First-principles data

compound  space group  method  bulk modulus [GPa]
Tl6Si5  R-3c  HSE06  48
NaAgIn2S4  I-4, No. 82  PBEsol  48
In3GaP2Sb2  Pmm2  PET-MAD-S 1.6 (machine-learned potential)  54
Mg2ZnCdTi2O8  Imm2, No. 44  PBEsol  155